model SiOCH: methylated a-SiO2, 2.8 Si-CH3 nm⁻², 1.4 OH nm⁻², reaction [C4H7O2]* + Ru(tmm)(CO)3 → [C4H7O2]Ru(tmm)(CO)2* + CO (Ru(tmm)(CO)3 = tricarbonyl(trimethylenemethane)ruthenium) at a full inhibitor layer of butanoic acid (bound by nPrCOOH + OH* → C4H7O2* + H2O; 0.7 per nm²), lateral cell area 1.45 nm², under 10 Pa of gas by transition-state theory on rev-vdW-DF2//r2SCAN+rVV10 (remark: not checked against measurements; an unconfirmed saddle; one patch of a glass that a learned potential made; the slab may have a lower form; with estimated vibrations) → log10 of the net rate per site in s⁻¹ at 150 °C, ignoring competing reactions -18.0, log10 of the net rate per site in s⁻¹ at 250 °C, ignoring competing reactions -14.7, log10 of the net rate per site in s⁻¹ at 350 °C, ignoring competing reactions -12.4
Ru(0001) (clean surface), reaction Ru(chd)(CO)3 → C9H7O3Ru* + H* (by C-H scission; Ru(chd)(CO)3 = tricarbonyl(1,3-cyclohexadiene)ruthenium) at a full inhibitor layer of acetic acid (bound by AcOH → C2H3O2* + ½ H2; 7.6 per nm²), less one molecule per cell,, lateral cell area 1.57 nm², under 10 Pa of gas by transition-state theory on r2SCAN+rVV10 (remark: not checked against measurements; a product has no bond to the surface, and might desorb; assumes that the H is carried off; with estimated vibrations) → log10 of the net rate per site in s⁻¹ at 150 °C, ignoring competing reactions -18.4, log10 of the net rate per site in s⁻¹ at 250 °C, ignoring competing reactions -15.7, log10 of the net rate per site in s⁻¹ at 350 °C, ignoring competing reactions -13.7
amorphous Si3N4 with 4.3 NH2 and 4.3 NH per nm², reaction [CH3O3S]* + Hf(NMe2)4 → NMe2* + [CH3O3S]Hf(NMe2)3 (Hf(NMe2)4 = tetrakis(dimethylamido)hafnium) at a full inhibitor layer of methanesulfonic acid (bound by MeSO3H + NH2* → CH3SO3* + NH3; 3.4 per nm²), less one molecule per cell,, 1.16 nm² cell, gas at 10 Pa by transition-state theory on HSE06-D3(BJ)//r2SCAN+rVV10 (remark: not checked against measurements; an unconfirmed saddle; its edge-sharing tetrahedra may be unusually reactive; one patch of a glass that a learned potential made; the separated products may be too high; the slab has a lower form; with estimated vibrations) → log10 of the net rate per site in s⁻¹ at 150 °C, ignoring competing reactions -17.9, log10 of the net rate per site in s⁻¹ at 250 °C, ignoring competing reactions -15.9, log10 of the net rate per site in s⁻¹ at 350 °C, ignoring competing reactions -14.6
amorphous HfO2 surface bearing 6.7 OH groups per nm², reaction O-H* + HfCp(NMe2)3 → O-Hf(C5H5)(NMe2)2* + HNMe2 (HfCp(NMe2)3 = (cyclopentadienyl)tris(dimethylamido)hafnium) at a full inhibitor layer of butanethiol (bound by BuSH + OH* → C4H9S* + H2O; 3.3 per nm²), less one molecule per cell,, lateral cell area 1.19 nm², under 10 Pa of gas by transition-state theory on r2SCAN+rVV10 (remark: not checked against measurements; an unconfirmed saddle; one patch of a glass that a learned potential made; the separated products may be too high; with estimated vibrations) → log10 of the net rate per site in s⁻¹ at 150 °C, ignoring competing reactions 3.5, log10 of the net rate per site in s⁻¹ at 250 °C, ignoring competing reactions 1.5, log10 of the net rate per site in s⁻¹ at 350 °C, ignoring competing reactions 0.1